Computed values

At the a mean-field microkinetic model on RPBE//rev-vdW-DF2 (worse than guessing on published processes) level, thermal ALD of Ru on Ru(0001) from Ru(dmpd)2, then O2 (doses: 10 Pa for 2 s then 100 Pa for 10 s, with 5 s purges, dmpd: 2,4-dimethylpentadienyl) (remark: this model missed its lab check; the model has no sink for the precursor's carbon, so any that stays limits growth; no growth of Ru, with solid RuO2 favoured; that may be false, as this functional puts deposition too far uphill) shows a net areal density of Ru atoms added per cycle at 100 °C of 0.00 atoms/nm², a net areal density of Ru atoms added per cycle at 200 °C of 0.00 atoms/nm² and a net areal density of Ru atoms added per cycle at 300 °C of 0.00 atoms/nm².